Compound & System & Theory & Remark & Energy relative to the wurtzite phase [meV per formula unit] \\
\hline
zinc blende ZnO with Na on 4.17% of the cation sites and Y on 4.17% of the cation sites & stress-free, one quasi-random Zn44Na2Y2O48 cell & DFT (r2SCAN) & not checked against measurements & 34.1 \\
zinc blende AlN with Ga on 12.5% of the cation sites and Y on 12.5% of the cation sites & stress-free, one quasi-random Al36Ga6Y6N48 cell & HSE06 on r2SCAN+rVV10 geometries & not checked against measurements & 51.7 \\
layered hexagonal GaN co-doped with 4.17 cat% Mg and 4.17 cat% Sn, held flat & σ = 0, single SQS configuration, Ga44Mg2Sn2N48 & DFT-LDA & not checked against measurements & 447.0 \\
Si-substituted Zn0.67Mg0.33O in the rocksalt structure (cation-site occupancy: 4.17% Si, 4.17% compensating vacancies) & σ = 0, single SQS configuration, Zn28Mg16Si2O48 & HSE06 on r2SCAN+rVV10 geometries & the same calculation in r2SCAN+rVV10 missed its lab check & 74.8 \\
(Be, Ti)-codoped GaN in the rocksalt structure (12.5% and 12.5% of cation sites, respectively) & σ = 0, single SQS configuration, Ga36Be6Ti6N48 & r2SCAN+rVV10 & this method missed its lab check & 672.6 \\
zinc blende GaN co-doped with 2.08% Li and 4.17% Si on the cation sites & σ = 0, single SQS configuration, Ga45Si2LiN48 & DFT (PBEsol) & not checked against measurements & 19.5 \\
rock salt AlN with Ca on 4.17% of the cation sites and Sn on 4.17% of the cation sites & stress-free, one quasi-random Al44Ca2Sn2N48 cell & DFT-LDA & the same calculation in r2SCAN+rVV10 missed its lab check & 237.4 \\
Ce-substituted ZnO in the rocksalt structure (cation-site occupancy: 2.08% Ce, 2.08% compensating vacancies) & σ = 0, single SQS configuration, Zn46CeO48 & r2SCAN+rVV10 & this method missed its lab check & 128.4 \\
zinc blende AlN with Mg on 12.5% of the cation sites and Hf on 12.5% of the cation sites & stress-free, one quasi-random Al36Mg6Hf6N48 cell & DFT (PBEsol) & not checked against measurements & 37.9 \\
zinc blende Zn0.67Mg0.33O with La on 12.5% of the cation sites and compensating vacancies on 6.25% of the cation sites & stress-free, one quasi-random Zn23Mg16La6O48 cell & r2SCAN+rVV10 & not checked against measurements & 19.5 \\
zinc blende ZnO co-doped with 8.33% Na and 8.33% In on the cation sites & σ = 0, single SQS configuration, Zn40Na4In4O48 & r2SCAN+rVV10 & not checked against measurements & 15.3 \\
zinc blende GaN co-doped with 33.3% Ca and 16.7% Nb on the cation sites & σ = 0, single SQS configuration, Ga24Ca16Nb8N48 & DFT (r2SCAN) & not checked against measurements & 46.4 \\
zinc blende AlN co-doped with 8.33% In and 8.33% Y on the cation sites & σ = 0, single SQS configuration, Al40In4Y4N48 & DFT-LDA & not checked against measurements & 48.7 \\
zb-ZnO:Mn with Mn on 25% of cation sites & σ = 0, single SQS configuration, Zn36Mn12O48 & DFT (r2SCAN) & not checked against measurements; an electronic state is unsure; a structure has almost no gap, so the k-mesh may be too coarse & 16.9 \\
(Mg, Hf)-codoped AlN in the rocksalt structure (25% and 25% of cation sites, respectively) & σ = 0, single SQS configuration, Al24Mg12Hf12N48 & HSE06 on r2SCAN+rVV10 geometries & the same calculation in r2SCAN+rVV10 missed its lab check & -97.7 \\
zinc blende AlN co-doped with 8.33% Li and 16.7% Si on the cation sites & σ = 0, single SQS configuration, Al36Si8Li4N48 & DFT-LDA & not checked against measurements & 81.9 \\